Simulation summary

Formula & Symmetry & System & Theory & Remark & Result \\
\hline
Si2H6 on Co/Si-terminated CoSi(100) with preadsorbed acac (2.6 nm⁻²) & - & 1.56 nm² cell, acac: acetylacetonate & rev-vdW-DF2 & this method missed its lab check on clean surfaces; the surface itself rearranges; the layer rearranges into a higher form than its reference, and a lower one may exist; it may split as it lands & adsorption energy, with more negative values meaning stronger binding -0.60 eV \\
3C-silicon carbide & - & complex of a phosphorus substitutional on silicon and a boron substitutional on carbon, 3C polytype, charge 0, C3v symmetry, atom: the defect's P, with 3 C and 1 B as neighbours & r2SCAN & - & single-atom spring constant k_max along the stiffest direction with all other atoms clamped 31.8 eV/Å²; on-site IFC (intermediate axis, other atoms fixed) 27.3 eV/Å²; minimum principal value of the onsite force-constant tensor Φ_ii (all other atoms clamped) 27.3 eV/Å² \\
TiI4* on Si-terminated C54-TiSi2(111) precovered by H* at 17.6 nm⁻² & - & surface cell area 1.36 nm² & rev-vdW-DF2 & this method missed its lab check on clean surfaces; the surface itself rearranges; it may split as it lands; the layer has a lower arrangement that the search missed; the search may have missed a lower arrangement of the layer; may include a further rebuilding of the surface & adsorption energy, with more negative values meaning stronger binding -0.61 eV \\
m-hafnium oxide & - & complex of a tantalum substitutional on hafnium and a strontium substitutional on hafnium, charge -2, spin 1/2, about C1 symmetry, nucleus: Hf with 7 O at 2.04 to 2.25 Å, 3.54 Å from the atom with the most spin & DD-PBE0 on HSE06 geometries & hardly checked against measurements for such a metal; the isotropic part lacks core polarization & isotropic hyperfine coupling constant of ¹⁷⁷Hf 6.36 MHz; axial part (A∥ − A_iso)/2 of the ¹⁷⁷Hf hyperfine tensor -0.25 MHz \\
α-cristobalite SiO2(101) with 4.9 single silanols per nm² & - & C atom (in C3H7O2V; bonded to H, O and 2 C) of the adsorbed product of the step O-VO(OiPr)2* + H → O-VO(OiPr)* + iPrOH (earlier: VO(OiPr)3 binds at O-H and loses OiPr as iPrOH), coverage 0.61 per nm² & r2SCAN on r2SCAN+rVV10 geometries & the product may have lower forms & Bader atomic charge q(C) in the electronic ground state 0.51 e; Bader atomic charge q(C) in the core-hole final state, hole charge counted -0.55 e; ΔN_Bader of the adsorbate (core-hole state minus ground state, overestimates charge transfer) 0.13 \\
freestanding (101)-oriented ZrO2 thin film 8 cation layers thick, cut from the ferroelectric orthorhombic Pca2_1 phase & - & c as the polar axis, 1 surface oxygen exchanged one-for-one for NH on each side per 37 Å² cell & r2SCAN on r2SCAN+rVV10 geometries & not checked against measurements; it may have no barrier to the lower form; sensitive to the arrangement of H; only metastable & vacuum level on the side the polarization points toward minus that on the opposite side -1.61 eV \\
initial complex formed between RuCl2(CO)2 and SiH2Cl2 in the gas phase before the oxidative-addition step that yields RuH(SiHCl2)Cl2(CO)2 & - & spin singlet & ωB97X-D3(BJ) & - & ΔS with respect to the free reactants at 298 K and 1 bar -163.1 J/(mol K); length of the extra ruthenium-chlorine bond connecting the two reaction partners 2.47 Å; Ru-Cl Mayer bond order (extra bond between the reactants) 0.41; length of the extra chlorine-silicon bond connecting the two reaction partners 2.98 Å; Cl-Si Mayer bond order (extra bond between the reactants) 0.16; Hirshfeld charge of the first reactant fragment -0.11 e \\
Ge(111) with a single hydrogen atom chemisorbed on each first-layer germanium atom & - & etch step (*Ge)SiF3 → *GeF + SiF2(g) (SiF2 leaving), 1.25 nm² surface cell & HSE06-D3(BJ)//r2SCAN+rVV10 with a ωB97M-V cluster correction & not checked against measurements & reaction energy to the adsorbed final state, before desorption 2.44 eV \\
amorphous In2O3 & - & O atom (bonded to 4 In; 2.78 Å from the defect) at an O vacancy holding one H (charge +1; as H on metal; the missing O was bonded to 4 In; nearest metals In at 2.3 Å, In at 2.4 Å, In at 2.5 Å, In at 2.6 Å and In at 3.5 Å) & r2SCAN & not checked against measurements; a learned potential made the glass; without the cell's charged background, about 0.2 eV higher per unit of positive charge; with the core hole its sign may differ & O 1s XPS binding energy shift (initial-state approximation) referenced to the mean of all O sites in the defect-free film 0.30 eV; initial-state O 1s core-level binding energy shift relative to the same atom in the defect-free structure 0.04 eV \\
zinc-blende GaAs & F-43m & Pd on Ga's site, charge -1, spin 1, about C3v symmetry, nucleus: As with 3 Ga at 2.41 Å and 1 Pd at 2.46 Å, 2.46 Å from the atom with the most spin & PBEsol on HSE06 geometries & the ground state is unsure; sensitive to the k-mesh & C_Q(⁷⁵As) -72.2 MHz; net unpaired spin inside the atomic Voronoi polyhedron 0.031 electrons \\
Ga3AlP4 & P-43m & iron substitutional on aluminum, alloy with an ordered atomic arrangement & DD-RSH-CAM & this method missed its lab check on levels & zero-phonon line for electron capture in charge state 0 1.41 eV; Franck-Condon shift d_FC for capture of an electron by a center of charge 0 0.14 eV; average phonon energy for electron capture in charge state 0 37 meV; lower limit of the Huang-Rhys parameter for electron capture at q = 0 3.6; classical electron capture barrier for charge state 0 3.02 eV; luminescence band maximum for radiative capture of an electron by the defect with charge 0 1.28 eV \\
C on Si's site with added H near the interface of pseudomorphic Si0.75Ge0.25 on Si(001) & - & located in Si, interface 1 at a distance of 3.4 Å & r2SCAN & one site in one model; one charge is only metastable; the same calculation in HSE06 missed its lab check & ε(+1/0) − E_VBM, Si0.75Ge0.25 -0.25 eV; ε(0/-1) − E_VBM, Si0.75Ge0.25 0.53 eV \\
molybdenum & Im-3m & random substitution of molybdenum by fluorine, defect-to-lattice-site ratio 12.0:100 & PBEsol & the lattice partly rebuilt itself on relaxing & RMS atomic displacement from lattice sites 0.42 Å; maximum principal strain relative to the perfect crystal at equal volume, in any cell, ±2 percentage points 0.8 % \\
Ge at the Σ3 (112)[1-10] symmetric tilt grain boundary in fcc Rh & - & one solute atom per 0.71 nm² & r2SCAN & not checked against measurements & segregation energy to the free surface, referenced to a substitutional solute in bulk Rh, most favourable site on either fracture surface (negative favours segregation) -1.36 eV \\
wurtzite gallium nitride & - & complex of a vacant nitrogen site and a phosphorus substitutional on nitrogen, net magnetization 1 μB (q = +2), 0 μB (q = +1) & HISS & one charge is never the lowest (negative U); such barriers missed their lab check, and real ones can be far lower & classical barrier for electron capture at charge state +2 (configuration-coordinate diagram) 1.45 eV; Marcus activation energy for electron capture by the defect in charge state +2 1.53 eV; hole capture barrier E_b (classical, CCD, initial charge state q = +1) 0.00 eV; Marcus barrier for hole capture in charge state +1 0.00 eV \\
NH2/NH-terminated β-Si3N4(0001) (6.0 NH2 nm⁻², 6.0 NH nm⁻²) & - & band of the antisymmetric Si-C stretch of CH3 bonded to Si (mixed with the rock of CH3 bonded to Si; 2 modes per cell) at the reacting site after the step N-H* + SiMe3Cl → N-SiMe3* + HCl, cell area 1.5 nm² & rev-vdW-DF2 & not checked against measurements; the product may have lower forms; less sure, as it couples to atoms that were held & I_IR per cell (E ⊥ surface) 1.3 km/mol \\
N2H4* → 2 NH2* step on Ru(0001) bearing an adlayer of 9.8 CO/nm² & - & surface cell area 1.02 nm² & rev-vdW-DF2 & this method missed its lab check on clean surfaces' barriers & intrinsic activation energy of the surface step, from the adsorbed reactant 0.79 eV; E_a of the reverse step, with the products adsorbed apart as the reference 1.89 eV; TS energy shift, covered minus clean surface, gas-referenced -0.05 eV \\
disilicon dinitride oxide & - & PKA on the Si sublattice, sinoite structure, c < b < a, PKA with 3 N and 1 O nearest neighbours, 200 atoms at 0 K, launch direction [-1 0.3 -0.33] lying 23° from the nearest bond, closest pass 0.6 Å to the O atom 1.5 Å ahead, a single trajectory at a recoil energy of 32.6 eV & PBEsol on r2SCAN geometries & not checked against measurements & stored energy of the relaxed damage 6.73 eV \\
P & Cmce & black-phosphorus-type structure, axes a < c < b, in tension along [001], other stresses relaxed & r2SCAN+rVV10 & - & frequency of the softest non-translational phonon mode in a small supercell under 25% tensile strain (negative values denote imaginary modes) -0.46 THz \\
a-Ga-Zn-O (cation ratio Ga:Zn = 1:5) & - & O atom (bonded to 1 Ga and 3 Zn; 3.37 Å from the defect) at interstitial H (charge +1; as a hydroxyl; nearest metals Zn at 2.5 Å, Zn at 2.5 Å, Zn at 2.6 Å, Zn at 2.8 Å and Zn at 2.9 Å) & LAK on r2SCAN geometries & such values missed their lab check; a learned potential made the glass; includes a lasting rearrangement of the glass & C_Q (e²qQ/h) of ¹⁷O -3.15 MHz \\
Si0.5Ge0.5(100)-(2×1), with one Cl on each dimer atom & - & etch step (*Ge)2(*SiCl)GeCl → the surface without it + GeCl2(g) (GeCl2 leaving, with its neighbour's Cl), at a site where one Ge atom starts bonded to Cl at 2.16, Ge at 2.44, Ge at 2.45, Si at 2.47 Å, 1.22 nm² cell & r2SCAN+rVV10 & for the first to leave a perfect terrace; one random arrangement of the alloy & ΔZPE of reaction with the products at infinite separation -0.11 eV \\
bare Cu2O(111) surface & - & C atom (bonded to O and Mo, and to O and 2 Cu of the surface) of intact adsorbed Mo(CO)6, surface coverage 0.81 nm⁻² & HSE06 ΔSCF on r2SCAN+rVV10 geometries & its lab check passed, but had no case like this; another termination may be more stable; the surface is metastable, as it has a lower form; partly dissociated, with a bond stretched by over 18%; includes a rearrangement of the slab; a bond of the surface opens; less sure, as electrons probably drifted into a level that the hole pulls down & C 1s binding energy (referenced to the vacuum level of the adsorbate-free surface, calibrated to one measured line) 292.83 eV \\
AuAl2 & Fm-3m & Fe migration by the vacancy mechanism, on Al's site, paired with a vacancy of Al, rich limits set by the pure elements or spontaneous vacancies, ignoring other compounds & r2SCAN & this method missed its lab check; a lower path may be missing; diffusion in real samples may be far faster & activation energy of diffusion with equilibrium vacancies, Au-rich 2.13 eV; activation energy of diffusion with equilibrium vacancies, Al-rich 2.86 eV \\
a-In-Ga-O (cation ratio In:Ga = 1:2) & - & O atom (bonded to 1 In and 3 Ga; 3.01 Å from the defect) at an O vacancy holding one H (charge -1; as H on metal; the missing O was bonded to 2 In and 1 Ga; nearest metals Ga at 1.6 Å, In at 2.4 Å, In at 2.5 Å, Ga at 3.2 Å and Ga at 3.4 Å) & r2SCAN & such values missed their lab check; a learned potential made the glass; metals trap two of the electrons, and in HSE06 such forms are almost never as stable as charge +1; includes a lasting rearrangement of the glass & C_Q (e²qQ/h) of ¹⁷O 3.73 MHz; quadrupolar asymmetry 0.54 \\